Computed values

a (11$\bar{2}$4) GB in Ru (model 2) was studied in LDA (SIESTA, unrelaxed, minimal basis), where its specific resistance equals 0.5224 fΩ m². the Ru (10$\bar{1}$1) grain boundary with C at interstitial site 2 was studied in LDA (SIESTA, unrelaxed, minimal basis), where its specific resistance equals 0.3538 fΩ m². Within LDA (SIESTA, on a learned potential's structure, single-ζ), a 4× W Σ5(310) grain-boundary supercell with B inserted interstitially at site 1 is found to have a specific resistance of 1.027 fΩ m². the Ru (10$\bar{1}$1) grain boundary with O at interstitial site 1 was studied in r²SCAN (our DFT code, on a learned potential's structure), where its specific resistance equals 0.8087 fΩ m². Within r²SCAN (CP2K, on a learned potential's structure), a (11-21) grain boundary in Ru with O in hole 1 and S in hole 2 is found to have a specific resistance of 1.149 fΩ m². Within LDA (CP2K, unrelaxed, minimal basis), a Σ11(113) grain boundary in molybdenum with sulfur occupying interstitial position 1 is found to have a specific resistance of 0.5706 fΩ m².